| Compound | Case | Method | Remark | Result |
|---|---|---|---|---|
| an O vacancy near the interface of amorphous SiO2 on amorphous InGaZnO4 | 1.6 Å into the amorphous SiO2 from interface 1, at a site bonded to 2 Si + 1 Zn | HSE | one site in one model | net spin magnetic moment in charge state 0 0.00 Bohr magnetons; d_min(Si–Si) across the vacancy, q = 0 2.48 Å |
| vacant O site near the boundary between non-crystalline Al2O3 and non-crystalline SiO2 | 1.4 Å into the amorphous SiO2 from interface 2, at a site bonded to 1 Al + 1 Si | HSE | one site in one model | net spin magnetic moment in charge state +1 1 Bohr magnetons; smallest Si-Al spacing across the vacancy for defect charge +1 3.42 Å; Hirshfeld spin moment of the Si atom carrying the most spin, charge state +1 0.58 Bohr magnetons |
| W_In + H near the a-Al2O3/bixbyite-In2O3(001) interface | 0.9 Å into the bixbyite In2O3 from interface 1 | HSE | one site in one model | net spin magnetic moment in charge state +1 1 Bohr magnetons; Hirshfeld spin moment of the W atom carrying the most spin, charge state +1 0.78 Bohr magnetons |
| O interstitial close to the Si(001)/HfO2 interface | 3.5 Å into the Si from interface 1, the upper (001) face of Si against HfO2, bonded to 2 Si at charge 0 | HSE | one site in one model | net spin magnetic moment in charge state 0 0.00 Bohr magnetons; nearest-neighbour distance of the O atom (O–Si), q = 0 1.621 Å; IAO atomic charge of O for the defect in charge state 0 -0.92 e |
| an O vacancy near the interface of amorphous Al2O3 on amorphous InGa3Zn2O8 | 5.0 Å into the amorphous InGa3Zn2O8 from interface 1, at a site bonded to 2 Ga + 2 Zn | HSE | one site in one model | net spin magnetic moment in charge state +2 0.00 Bohr magnetons; smallest Zn-Ga spacing across the vacancy for defect charge +2 3.11 Å |
| Si dangling bond backed by two O and one Si near the SiO2/Si(110) interface | 1.4 Å into the amorphous SiO2 from interface 1 | HSE | one site in one model | net spin magnetic moment in charge state +1 0.00 Bohr magnetons; nearest-neighbour distance of the Si atom (Si–O), q = +1 1.576 Å; IAO atomic charge of Si for the defect in charge state +1 1.40 e |
| one nitrogen atom on defect-free free-standing hexagonal bilayer SiO2 | at the transition state for passing through | HSE06-D3(BJ) on r2SCAN+rVV10 geometries | - | magnetic moment from the integrated net spin density 3 Bohr magnetons; computed zone-center energy gap in a periodic sheet of 84 atoms 5.83 eV |
| Se_i within the layer of freestanding monolayer WSe2 (2H phase) under a biaxial tensile strain of 4% | - | HSE | the same atoms are lower as another defect; may be a broken-symmetry spin state; such sites, shapes and spins missed their lab check | net magnetic moment from spin at q = 0 0.0 Bohr magnetons; net magnetic moment from spin at q = -1 1 Bohr magnetons |
| oxygen interstitial close to the amorphous HfO2/amorphous In3GaZn2O8 interface | 5.8 Å into the amorphous In3GaZn2O8 from interface 2, bonded to 1 O at charge +2, bonded to 1 Ga + 2 In + 1 Zn at charge -2 | HSE | one site in one model; the defect moves or rebonds away from this site | net spin magnetic moment in charge state 0 0.00 Bohr magnetons; nearest-neighbour distance of the O atom (O–Ga), q = 0 1.885 Å; IAO atomic charge of O for the defect in charge state 0 -0.93 e |
| N vacancy with added 2 H near the interface of Si3N4 on Si(001) | 0.1 Å into the Si from interface 1 | HSE | one site in one model | net spin magnetic moment in charge state -1 0.00 Bohr magnetons |
| an extra Al atom in hydrogenated amorphous silicon, with 10% H | charge +1, mean over cells | r²SCAN | a learned potential made the glass | net spin moment at the start of migration 0 Bohr magnetons; closest-atom distance from Al at the starting site for migration 2.22 Å; elastic strain energy of the glass network at the start of migration 0.91 eV |
| adatom of S on the S face on free-standing monolayer WSSe (Janus 2H) | - | HSE | such sites, shapes and spins missed their lab check | net magnetic moment from spin at q = +1 1 Bohr magnetons; net magnetic moment from spin at q = 0 0.0 Bohr magnetons; net magnetic moment from spin at q = -1 1 Bohr magnetons |
| hydrogen interstitial close to the amorphous HfO2/amorphous Al2O3 interface | 0.3 Å into the amorphous Al2O3 from interface 2, bonded to 1 O at charge +1, bonded to 2 Hf at charge -1 | HSE | one site in one model | net spin magnetic moment in charge state -1 0.00 Bohr magnetons; nearest-neighbour distance of the H atom (H–Hf), q = -1 1.9 Å; IAO atomic charge of H for the defect in charge state -1 -0.25 e |
| an O vacancy with added 2 H near the interface of amorphous Al2O3 on amorphous InGaZn4O7 | 5.2 Å into the amorphous Al2O3 from interface 1 | HSE | one site in one model | net spin magnetic moment in charge state +1 1 Bohr magnetons; Hirshfeld spin moment of the O atom carrying the most spin, charge state +1 0.54 Bohr magnetons |
| near-interface Si dangling bond (Ge, O and Si back bonds) with extra H in HfO2/SiO2/Si0.5Ge0.5(001) (Si0.5Ge0.5 strained to Si) | 0.4 Å into the Si0.5Ge0.5 from interface 4, the lower (001) face of Si0.5Ge0.5 against SiO2 | HSE | one site in one model | net spin magnetic moment in charge state 0 0.00 Bohr magnetons |
| molybdenum vacancy in free-standing single-layer 2H-MoTe2 | - | HSE | the spin is unsure; such sites, shapes and spins missed their lab check | net magnetic moment from spin at q = +1 3 Bohr magnetons |
| vacant O site near the boundary between non-crystalline Al2O3 and non-crystalline In3GaZn2O8 | 6.8 Å into the amorphous In3GaZn2O8 from interface 1, at a site bonded to 1 Ga + 1 In + 2 Zn | HSE | one site in one model | net spin magnetic moment in charge state 0 0.00 Bohr magnetons; d_min(Zn–Zn) across the vacancy, q = 0 2.48 Å |
| Y substituting for N in free-standing single-layer h-BN | - | HSE | the same atoms are lower as another defect; the spin is unsure; such sites, shapes and spins missed their lab check | net magnetic moment from spin at q = 0 0.0 Bohr magnetons |
| interstitial H near the interface of SiO2 on Si0.75Ge0.25(001) strained to Si | 1.0 Å into the Si0.75Ge0.25 from interface 2, bonded to 1 O at charge +1, bonded to 1 Si at charge -1 | HSE | one site in one model; its depth differs with its charge | net spin magnetic moment in charge state -1 0.00 Bohr magnetons; nearest-neighbour distance of the H atom (H–Si), q = -1 1.552 Å; IAO atomic charge of H for the defect in charge state -1 -0.21 e |
| an O vacancy with 2 N in place of 2 O beside it near the interface of amorphous Al2O3 on amorphous InGaZnO4 | 0.2 Å into the amorphous InGaZnO4 from interface 1 | HSE | one site in one model; the defect moves or rebonds away from this site | net spin magnetic moment in charge state +2 0.00 Bohr magnetons |
| an N vacancy near the interface of pseudomorphic Al0.25Ga0.75N on GaN(0001) | 1.6 Å into the GaN from interface 1, the Ga face, (0001), of GaN against Al0.25Ga0.75N, at a site bonded to 4 Ga | HSE | one site in one model | net spin magnetic moment in charge state 0 1 Bohr magnetons; d_min(Ga–Ga) across the vacancy, q = 0 2.94 Å; Hirshfeld spin moment of the Ga atom carrying the most spin, charge state 0 0.15 Bohr magnetons |
| an O vacancy with 2 N in place of 2 O beside it near the interface of amorphous HfO2 on amorphous InGaZn4O7 | 0.6 Å into the amorphous InGaZn4O7 from interface 1 | HSE | one site in one model | net spin magnetic moment in charge state 0 0.00 Bohr magnetons |
| C on Si's site near the interface of SiO2 on 4H-SiC(1-100) | 2.0 Å into the 4H-SiC from interface 1, at a site bonded to 4 C | HSE | one site in one model | net spin magnetic moment in charge state 0 0.00 Bohr magnetons; length of the shortest bond formed by the C atom, with C, in the 0 charge state 1.656 Å; IAO atomic charge of C for the defect in charge state 0 0.10 e |
| interstitial H near the Si0.5Ge0.5/Si(001) interface, with the Si0.5Ge0.5 pseudomorphic | 0.0 Å into the Si from interface 1, bonded to 1 Ge + 1 Si at charge +1, bonded to 1 Si at charge -1 | HSE | one site in one model | net spin magnetic moment in charge state -1 0.00 Bohr magnetons; nearest-neighbour distance of the H atom (H–Si), q = -1 1.637 Å; IAO atomic charge of H for the defect in charge state -1 -0.22 e |
| one Xe atom on free-standing pristine graphene | at the transition state for passing through | r2SCAN+rVV10 | bonds of the sheet break open; the spin state depends on the k-mesh | magnetic moment from the integrated net spin density 0.00 Bohr magnetons; size of the largest atomic moment that opposes the main one (in its PAW sphere) 0.23 μB; size of the largest atomic moment (in its PAW sphere) 0.36 μB |
| interstitial Ti inside the layer in free-standing monolayer 1T-PtSe2 | - | HSE | such sites, shapes and spins missed their lab check | net magnetic moment from spin at q = 0 0.0 Bohr magnetons; shortest Ti–Pt bond length, charge state 0 2.36 Å; Bader charge on Ti (q = 0) 1.77 e; net magnetic moment from spin at q = -1 1 Bohr magnetons; shortest Ti–Pt bond length, charge state -1 2.39 Å; Bader charge on Ti (q = -1) 1.63 e |
| H interstitial close to the Si(001)/Si4O5N2 interface | 5.5 Å into the Si from interface 1, bonded to 2 Si at charge +1, bonded to 1 Si at charge -1 | HSE | one site in one model; its depth differs with its charge | net spin magnetic moment in charge state -1 0.00 Bohr magnetons; nearest-neighbour distance of the H atom (H–Si), q = -1 1.665 Å; IAO atomic charge of H for the defect in charge state -1 -0.24 e |
| O vacancy with 2 La in place of 2 Hf beside it near the interface of monoclinic HfO2(001) on amorphous SiO2 | 0.7 Å into the monoclinic HfO2 from interface 1 | HSE | one site in one model | net spin magnetic moment in charge state 0 0.00 Bohr magnetons |
| an O vacancy with 2 La in place of Zr and Hf beside it near the interface of orthorhombic Hf0.5Zr0.5O2(100) on amorphous SiO2 | 0.7 Å into the orthorhombic Hf0.5Zr0.5O2 from interface 1 | HSE | one site in one model | net spin magnetic moment in charge state 0 0.00 Bohr magnetons |
| one He atom on free-standing monolayer h-BN with a four-atom hole (one N and its three neighbours) whose 6 rim atoms each carry one H | in its physisorption well | r2SCAN+rVV10 | - | magnetic moment from the integrated net spin density 0.00 Bohr magnetons |
| substitutional Br on the Se site in freestanding 2H-MoSe2 monolayer | - | HSE | such sites, shapes and spins missed their lab check | net magnetic moment from spin at q = +1 0.0 Bohr magnetons; shortest Br–Mo bond length, charge state +1 2.57 Å; Bader charge on Br (q = +1) -0.41 e; net magnetic moment from spin at q = 0 1 Bohr magnetons; shortest Br–Mo bond length, charge state 0 2.59 Å; Bader charge on Br (q = 0) -0.45 e |
| Cr_Mo-V_S defect pair in a free-standing 2H-MoS2 monolayer | - | HSE | the spin is unsure; such sites, shapes and spins missed their lab check | net magnetic moment from spin at q = 0 2 Bohr magnetons |